PBEsol, harmonic run on rhombohedral barium thorium oxide (space group R3̄c) finished: lowest zone-centre optic phonon wavenumber calculated with PBEsol (negative when imaginary) = -48 cm-1, PBEsol maximum zone-center phonon frequency without the nonanalytic term = 689 cm-1, lowest phonon frequency at cell-doubling q-points (PBEsol, negative if imaginary) = -25 cm-1, GGA-PBEsol frequency of the leading phonon instability (negative, 0 if absent) = -48 cm-1, PBEsol highest phonon frequency ω_max = 689 cm-1
r²SCAN run on tetragonal K₄MgBeSi₄O₁₂ (space group I4̄) finished: V/N = 18.0 A^3/atom